First-principles data

According to PBEsol+DMFT, V4Fe5Ga (P4/mmm) has a max. long-lived d moment (PM state) of 0.753 μ_B, a largest equal-time local magnetic moment of any d shell of 1.872 μ_B and a mass enhancement m*/m of 1.775.
According to PBEsol+DMFT, ordered V3Te0.5Se0.5 (R-3) has a max. long-lived d moment (PM state) of 0.133 μ_B, a largest equal-time local magnetic moment of any d shell of 1.885 μ_B and a mass enhancement m*/m of 1.265.
According to PBEsol+DMFT, Sc2MnCuGa4 (Amm2) has a max. long-lived d moment (PM state) of 2.438 μ_B and a largest equal-time local magnetic moment of any d shell of 2.888 μ_B.
At the PBEsol+DMFT level, Nb2Ir3Co3 (P-6m2) shows a max. long-lived d moment (PM state) of 0.363 μ_B, a largest equal-time local magnetic moment of any d shell of 1.721 μ_B and a mass enhancement m*/m of 1.520.
At the PBEsol+DMFT level, Co6NiPd (Pm) shows a max. long-lived d moment (PM state) of 0.951 μ_B, a largest equal-time local magnetic moment of any d shell of 1.673 μ_B and a mass enhancement m*/m of 2.402.
At the PBEsol+DMFT level, Mo2GaC MAX phase (P63/mmc) shows a max. long-lived d moment (PM state) of 0.106 μ_B, a largest equal-time local magnetic moment of any d shell of 1.746 μ_B and a mass enhancement m*/m of 1.098.
At the PBEsol+DMFT level, Fe4ZnGa3 (R-3m) shows a max. long-lived d moment (PM state) of 1.032 μ_B, a largest equal-time local magnetic moment of any d shell of 1.928 μ_B and a mass enhancement m*/m of 2.169.
According to PBEsol+DMFT, Ti2FePt9 (P4/mmm) (remark: not the ground state) has a max. long-lived d moment (PM state) of 2.892 μ_B and a largest equal-time local magnetic moment of any d shell of 3.010 μ_B.
At the PBEsol+DMFT level, SrIrFe (Imma) shows a max. long-lived d moment (PM state) of 2.557 μ_B and a largest equal-time local magnetic moment of any d shell of 2.745 μ_B.
According to PBEsol+DMFT, MnTe (P4_2/mnm) (same cell size and shape as ZnTe) has a max. long-lived d moment (PM state) of 4.034 μ_B and a largest equal-time local magnetic moment of any d shell of 4.116 μ_B.
According to PBEsol+DMFT, CsRb2RhO4 (I-4m2) (under uniaxial strain of -3% in the [001] direction, other dimensions fixed) has a max. long-lived d moment (PM state) of 0.762 μ_B, a largest equal-time local magnetic moment of any d shell of 1.558 μ_B and a mass enhancement m*/m of 1.540.
According to PBEsol+DMFT, PdNi2Cd (P4/mmm) has a max. long-lived d moment (PM state) of 0.478 μ_B, a largest equal-time local magnetic moment of any d shell of 0.996 μ_B and a mass enhancement m*/m of 3.132.
At the PBEsol+DMFT level, MnSn2 (I4/mcm) shows a max. long-lived d moment (PM state) of 2.160 μ_B and a largest equal-time local magnetic moment of any d shell of 2.744 μ_B.
At the PBEsol+DMFT level, CrCo2PdN (P4/mmm) (under uniaxial strain of +2.4% in the [001] direction, other dimensions fixed) shows a max. long-lived d moment (PM state) of 3.436 μ_B and a largest equal-time local magnetic moment of any d shell of 3.688 μ_B.
According to PBEsol+DMFT, Ti3Mg5 (Pmmm) has a max. long-lived d moment (PM state) of 0.776 μ_B, a largest equal-time local magnetic moment of any d shell of 1.956 μ_B and a mass enhancement m*/m of 1.723.
At the PBEsol+DMFT level, Ti3CrSe8 (P-3m1) shows a max. long-lived d moment (PM state) of 2.959 μ_B and a largest equal-time local magnetic moment of any d shell of 3.241 μ_B.
At the PBEsol+DMFT level, gamma-Nb4N3 (I4/mmm) (under uniaxial strain of +1.5% in the [110] direction, other dimensions fixed) shows a max. long-lived d moment (PM state) of 0.059 μ_B, a largest equal-time local magnetic moment of any d shell of 1.631 μ_B and a mass enhancement m*/m of 1.106.
According to PBEsol+DMFT, RuFeCoGa (P4/nmm) has a max. long-lived d moment (PM state) of 2.544 μ_B and a largest equal-time local magnetic moment of any d shell of 2.774 μ_B.
At the PBEsol+DMFT level, Sr2Fe2BiSbN (Cm) shows a max. long-lived d moment (PM state) of 1.057 μ_B, a largest equal-time local magnetic moment of any d shell of 2.087 μ_B and a mass enhancement m*/m of 2.106.
At the PBEsol+DMFT level, Ir4CoAl5 (P4/mmm) (+2.4% biaxial strain in the (001) plane) shows a max. long-lived d moment (PM state) of 0.313 μ_B, a largest equal-time local magnetic moment of any d shell of 1.362 μ_B and a mass enhancement m*/m of 1.431.
According to PBEsol+DMFT, Ta2Ir5Fe (Amm2) has a max. long-lived d moment (PM state) of 0.785 μ_B, a largest equal-time local magnetic moment of any d shell of 1.927 μ_B and a mass enhancement m*/m of 1.412.
According to PBEsol+DMFT, VTa8 (I4/mmm) has a max. long-lived d moment (PM state) of 0.576 μ_B, a largest equal-time local magnetic moment of any d shell of 1.942 μ_B and a mass enhancement m*/m of 1.103.
According to PBEsol+DMFT, CaNbS3 (Pm-3m) has a max. long-lived d moment (PM state) of 0.097 μ_B, a largest equal-time local magnetic moment of any d shell of 1.700 μ_B and a mass enhancement m*/m of 1.113.
At the PBEsol+DMFT level, SrNi3O4 (Cmmm) shows a max. long-lived d moment (PM state) of 1.848 μ_B and a largest equal-time local magnetic moment of any d shell of 1.906 μ_B.